Task: estimate the rev-vdW-DF2 result for a 3-layer stack of BN in Ab Bc Ca stacking (stacking written from the bottom layer up, anion sites capitalized) (remark: not checked against measurements).
Answer: unit-cell parameter frozen at the single-layer value 2.509 Å, interlayer binding energy Eb per interface 20.81 meV/Å², electrostatic potential step Δφ across the slab (vacuum above minus below) 274.0 mV and perpendicular 2D polarization P⊥ (positive from bottom to top) 2.426 pC/m

Q: What does r²SCAN+rVV10 give for a 4-layer stack of InSe in AbbA CaaC AccA CaaC stacking (stacking written from the bottom layer up, anion sites capitalized)?
A: The unit-cell parameter frozen at the single-layer value is 4.005 Å.

Q: What does rev-vdW-DF2 give for an antiparallel-stacked SnS₂ bilayer (interlayer sliding, AbC AcB → AbC BaC) (layers pressed together at 2 GPa, registry given from bottom to top, anions as capital letters) (remark: not checked against measurements)?
A: The unit-cell parameter frozen at the single-layer value is 3.676 Å, the change in electrostatic potential difference across the slab (vacuum above minus vacuum below) is -82.0 mV, the switchable 2D polarisation (half the magnitude of the change in vertical dipole per unit area) is 0.363 pC/m, the 2D elastic coefficient C11 for an individual layer is 72.2 N/m and the 2D elastic coefficient C12 for an individual layer is 17.1 N/m.

Q: What does r²SCAN+rVV10 give for a 3-layer stack of MoSe2 in AbA BcB CbC stacking (sites lettered from the bottom, anions in capitals)?
A: The unit-cell parameter frozen at the single-layer value is 3.302 Å.

Q: What does r²SCAN+rVV10 give for a bilayer of α-In2Se3-type In2S3 (fourfold side down) sliding from AbBcA BaAcB to AbBcA CbBaC stacking (stacking written from the bottom layer up, anion sites capitalized) (remark: a layer's own planes slip at some shifts, so it may keep its form only by symmetry)?
A: The unit-cell parameter frozen at the single-layer value is 3.868 Å.

Q: What does LDA give for a bilayer of WSSe (S-W-Se from the bottom) sliding from AbA BaB to AbA CbC stacking (sites lettered from the bottom, anions in capitals) (remark: not checked against measurements)?
A: The unit-cell parameter frozen at the single-layer value is 3.191 Å, the change in electrostatic potential difference across the slab (vacuum above minus vacuum below) is -14.4 mV, the switchable 2D polarisation (half the magnitude of the change in vertical dipole per unit area) is 0.064 pC/m, the sliding energy barrier from AbA BaB stacking is 35.05 meV per unit cell, the energy barrier per unit area for sliding out of AbA BaB stacking is 3.975 meV/Å² and the E_barrier (sliding from AbA CbC) is 2.19 meV per unit cell.

Q: What does r²SCAN+rVV10 give for a stack of α-In2Se3-type Ga2Se3 (fourfold side up), α-In2Se3-type Ga2Se3 (fourfold side down) and α-In2Se3-type Ga2Se3 (fourfold side up) (bottom to top) in AcBbA BcCaB CbAaC stacking (sites lettered from the bottom, anions in capitals) (remark: not checked against measurements)?
A: The unit-cell parameter frozen at the single-layer value is 3.776 Å, the magnitude of the electrostatic potential step across a lone α-In2Se3-type Ga2Se3 layer on this lattice is 1.285 V, the interlayer binding energy Eb per interface is 16.19 meV/Å², the electrostatic potential step Δφ across the slab (vacuum above minus below) is 1308.1 mV and the perpendicular 2D polarization P⊥ (positive from bottom to top) is 11.582 pC/m.

Q: What does LDA give for a 5-layer stack of WSe2 in AbA CaC AbA BcB CaC stacking (stacking written from the bottom layer up, anion sites capitalized) (remark: not checked against measurements)?
A: The unit-cell parameter frozen at the single-layer value is 3.252 Å, the electrostatic potential step Δφ across the slab (vacuum above minus below) is -131.4 mV and the perpendicular 2D polarization P⊥ (positive from bottom to top) is -1.163 pC/m.